Compound & Space group & Case & Functional & Remark & Calculated electronic band gap [eV] & experiment \\
\hline
Cu$_3$BiS$_4$(010) & Pmn2$_1$ & film 13.0 angstroms in thickness & HSE06 & - & 0.00 & - \\
MgZnTe$_2$(100) & Pnma & film 11.2 angstroms in thickness & HSE06 & - & 2.12 & - \\
ScAuZnAl(110) & F-43m & film 6.8 angstroms in thickness & r2SCAN+D3(BJ)-ATM+SOC & - & 0.00 & - \\
NbTi$_2$Sn$_2$S$_{10}$ & C2/m & freestanding sheet, 2L & r2SCAN+SOC & - & 0.00 & - \\
Bi$_2$O$_2$ClBr & P4mm & - & PBEsol+D3(BJ) & - & 2.17 & - \\
Ti$_7$Rh(100) & Immm & film 6.1 angstroms in thickness & HSE06 & - & 0.00 & - \\
InGaNSb(100) & Pmn2$_1$ & film 9.6 angstroms in thickness & HISS & - & 1.19 & - \\
Nb$_2$VIr$_5$ & Amm2 & - & LDA & - & 0.00 & - \\
La2InGa & Fm-3m & - & HSE12 & - & 0.00 & - \\
LiAgHgBr$_4$ & I-4 & - & PBEsol0 & - & 3.58 & - \\
CaNi2Cu4 & I4/mmm & - & PBEsol & - & 0.00 & - \\
rocksalt ThC(001) & - & film 13.2 angstroms in thickness & HSE06 & - & 0.00 & bulk ThC (Fm-3m): band gap 0 eV (a metal, no gap) \\
TiTe & P4/nmm & sheet, 2 layers & MS-B86bl & - & 0.00 & - \\
ZrNbAlC(11-20) & P-3m1 & film 8.0 angstroms in thickness & HSE06 & - & 0.00 & - \\
KHBr$_2$(100) & I4/mcm & film 3.6 angstroms in thickness & TASK & doubtful: the result may have an error that comes from the set-up or the analysis & 6.96 & - \\
Ti$_2$TaNbSe$_8$ & Cm & - & r2SCAN & - & 0.00 & - \\